r2SCAN+rVV10 gives KZn(CO3)F (space group P-6c2, #188) a magnetic moment per atom of 0.00 Bohr magnetons per atom.
r2SCAN+U predicts that Mg6MnO8 (space group Fm-3m, #225) has an atomic volume of 9.8 Å³/atom.
r2SCAN+U gives MnSnF6 (space group R-3, #148) a mass density of 4.13 g/cm3 and a decomposition energy (negative if stable) of -93 meV atom⁻¹. In the lab, it shows a density of 3.99 g/cm³ (LiSbF6 type, from X-ray cell).
r²SCAN predicts that Fe2CoSn (space group F-43m) has a modulus of elasticity in shear of 60 GPa and a Young's modulus of elasticity of 159 GPa.
r²SCAN predicts that Ti3NbAl2C2 (space group P3m1, #156) has a bulk modulus B of 158 GPa.
r²SCAN gives Sr2CuO4 (space group I4/mmm) a bulk modulus B of 121 GPa.
r²SCAN predicts that the (02-1) surface of Ba4Bi2O9 (space group P-1) has an ionisation energy of 3.76 eV.
the RPA on the bulk modulus (on r2SCAN's orbitals) gives scheelite-type CaWO4 a random phase approximation (RPA) bulk modulus B of 79.8 GPa. In experiments on it, the bulk modulus is 80.54 GPa (tetragonal, 293 K, Hill average of measured adiabatic single-crystal elastic constants).